Computed values

formula  symmetry  case  functional  remark  result
α-quartz SiO2  -  nitrogen–gallium defect pair (N_O–Ga_Si), charge +1, spin 1/2, about C1 symmetry, nucleus: Si with 3 O at 1.59 to 1.63 Å and 1 N at 1.82 Å, 1.82 Å from the atom with the most spin  PBEsol on HSE06 geometries  -  net unpaired spin inside the atomic Voronoi polyhedron 0.010 electrons
aqueous-phase cathodic half-reaction [Ni(OH)2(H2O)4]⁺ + H⁺ + e⁻ → [Ni(OH)(H2O)5]⁺  -  -  r²SCAN-D4/SMD//B3LYP-D4 with no outer waters  the same calculation in ωB97M-V/SMD missed its lab check; the method's mean absolute error on like measurements is 0.26 V  E° vs SHE 1.60 V
isolated neutral H–K diatomic system  -  energy: CM frame, scattering: classical, potential: repulsive part, state: lowest found  scalar-relativistic PBE0  not checked against measurements  momentum transfer cross-section σ_mt at a collision energy of 100 eV 0.833 Å²; momentum transfer cross-section σ_mt at a collision energy of 300 eV 0.344 Å²; momentum transfer cross-section σ_mt at a collision energy of 1000 eV 0.0967 Å²; momentum transfer cross-section σ_mt at a collision energy of 3000 eV 0.0251 Å²
O-site N dopant in amorphous InGaZnO (In/Ga/Zn = 1/2/1)  -  oxygen position formerly bound to gallium at 1.95 and 1.98 Å, zinc at 2.03 Å and indium at 2.16 Å, Fermi level at the bottom of the conduction band, relative to half a molecule each of N2 and O2  DD-PBE0  a learned potential made the glass; not checked against measurements, and a related check on crystals missed; one site in one model  E_form, charge state +1 5.80 eV; E_form, charge state -1 2.91 eV
Nb at an Ta site in a-Ta4N5  -  site average  PBEsol on r²SCAN geometries  not checked against measurements; a learned potential made the glass; sites were chosen for an easy hop of the host's atom  E_b(solute–V_Ta), neighbouring pair, positive for attraction -0.12 eV; hopping barrier to a neighbouring vacant Ta site 0.90 eV; difference in vacancy-mediated diffusion activation energy from Ta self-diffusion, taken as barrier difference less vacancy binding energy 0.07 eV
an O vacancy with added NH near the interface of amorphous HfO2 on amorphous In2O3  -  0.0 Å into the amorphous HfO2 from interface 1  HSE06  one site in one model; the glass itself may hold the carrier; the passivant doesn't stay bonded at the defect; includes a wider rearrangement of the stack; its depth differs with its charge; this method missed its lab check  ε(+4/+3) − E_VBM, a-In2O3 1.17 eV; ε(+3/0) − E_VBM, a-In2O3 1.66 eV
cleavage of the Y-O bond in Y(OH)2(H2O)-OSi(OH)3 (a model cluster for Y silicate) by aqueous H3PO4  -  microsolvated by 3 extra waters, 1 mol/L etchant, metal binds the entering ligand first  ωB97M-V/C-PCM//B3LYP-D4  this method missed its lab check; includes the metal's uptake of water; the metal may hold too few waters; forms with a further bridge, which can be much lower, were left out  free energy of the pre-reaction complex with respect to the isolated reactants at 25 °C -101.6 kJ/mol; ΔG of TS1 for Y-O bond formation at 25 °C with respect to the separate reactants -98.9 kJ/mol; Gibbs free energy of the first intermediate (bond intact, new non-water ligand on the metal) relative to the separated reactants at 25 °C -146.7 kJ/mol; ΔG(separated reactants → TS2) at 25 °C with 2 H transfers in TS2 -140.1 kJ/mol; ΔG of the second intermediate vs. separated reactants (bond intact, new ligand other than H2O on the metal, 25 °C) -146.3 kJ/mol; Gibbs energy ΔG of the post-reactive complex relative to the reactants at infinite separation (25 °C) -84.0 kJ/mol
rock-salt TaC  Fm-3m  r2SCAN structure  PBEsol  -  areal ballistic conductance for transport normal to the (001) plane 0.942 ×10¹⁵ S/m²; areal ballistic conductance for transport normal to the (110) plane 1.07 ×10¹⁵ S/m²; areal ballistic conductance for transport normal to the (111) plane 1.14 ×10¹⁵ S/m²
polar orthorhombic ZrO2 with Ti substituting for 9.38% of the cations  -  fully relaxed, single Zr29Ti3O64 SQS  HSE06  not checked against measurements  lattice constant a 5.291 angstrom; lattice constant b 5.026 angstrom; lattice constant c 5.068 angstrom
fcc Al  -  aluminum-vacancy-assisted migration of aluminum-site niobium, path: the lowest for long-range travel  PBEsol  this method missed its lab check  activation volume for migration (positive when the barrier increases with pressure) 0.6 Å3; rate of change of the diffusion barrier with equibiaxial tensile strain in the (111) plane, lowest value over orientations -17 meV/%; strain derivative of the migration barrier for biaxial strain in the (111) plane (tensile positive), maximum over orientations 10 meV/%; min. dE_m/dε over orientations (uniaxial stress ∥ [100], tensile ε > 0) -87 meV/%; maximum strain derivative of the migration barrier over orientations, uniaxial stress along [100] (tensile strain positive) 42 meV/%
aqueous cleavage of the Al-F bond of AlF2(H2O)3-F by F⁻  -  microsolvated by 3 extra waters, 1 mol/L etchant, metal binds the entering ligand first  r²SCAN-D4/SMD//B3LYP-D4  this method missed its lab check  free energy of the pre-reaction complex with respect to the isolated reactants at 25 °C -19.2 kJ/mol; ΔG of TS1 for Al-F bond formation at 25 °C with respect to the separate reactants 9.3 kJ/mol; relative free energy of the pre-cleavage intermediate carrying a new non-aqua ligand on the metal (25 °C, sum of isolated reactants set to zero) -33.2 kJ/mol; ΔG(isolated reactants → transition state 2) for cleavage of the Al–F bond at 25 °C 8.5 kJ/mol; Gibbs energy ΔG of the post-reactive complex relative to the reactants at infinite separation (25 °C) -17.7 kJ/mol
Si0.5Ge0.5(100)-(2×1), with one H on each dimer atom  -  surface Ge atom (bonded to 2 H and 2 Ge; 0.1 Å above the adsorbate-free surface's top heavy atom) beside reacted SF6 (split into F4S (with no bond to the surface) and 2 × F (on Si)), coverage 0.82 per nm²  r²SCAN ΔSCF on r²SCAN+rVV10 geometries  its lab check passed, but had no case like this; one random arrangement of the alloy; a 3p hole stands in for the 3d one; other products may be lower  Ge 3d5/2 BE (vs. E_vac of the adsorbate-free surface, one-point calibration to experiment) 34.02 eV; ΔE_B(Ge 3d5/2) relative to the substrate line 0.39 eV; Ge 3d5/2 initial-state shift vs. the substrate line -0.02 eV; core-hole screening contribution to the Ge 3d5/2 BE shift relative to the substrate signal 0.41 eV
freestanding (001)-oriented HfO2 thin film 4 cation layers thick, cut from the ferroelectric orthorhombic Pca2_1 phase  -  P along c, adsorption of 1 OH⁻ on the P+ surface and 1 H⁺ on the P− surface per 26 Å²  r²SCAN+rVV10  the same calculation in HSE06 missed its lab check; sensitive to the arrangement of H; the k-mesh can miss a band edge  bulk-based ionization potential (IP) of the positive polar face 7.01 eV; IE from the bulk valence band edge (P⁻ face) 7.03 eV
gas-phase reaction Ta((CH3)3CN)(N(CH3)2)3 + H2O → Ta((CH3)3CNH)(N(CH3)2)3(OH)  -  -  ωB97X-D3(BJ)  -  Δ_rS(298 K, 1 bar) -149.2 J/(mol K); zero-point energy difference (products minus reactants) 10.2 kJ/mol
Ru(0001) with one hcp-bound O atom per four top-layer Ru atoms (2×2 periodicity)  -  C atom (bonded to 3 H and N; C-N 1.46 Å; one of 4 alike) of intact adsorbed HfCp(NMe2)3, adsorption density 0.99 nm⁻²  r²SCAN ΔSCF on r²SCAN+rVV10 geometries  its lab check passed, but had no case like this  Fermi-referenced C 1s XPS binding energy calibrated to a single measured peak 285.25 eV
gaseous RhCp(cod)⁻  -  doublet, anion of: (1,5-cyclooctadiene)(cyclopentadienyl)rhodium  ωB97X-D3(BJ)  the ion is at best metastable  center-to-ligand d_min(Rh–C) 2.113 angstrom; largest Rh–C separation between centre and ligand 2.709 angstrom; Cp-Rh-cod angle 179 degrees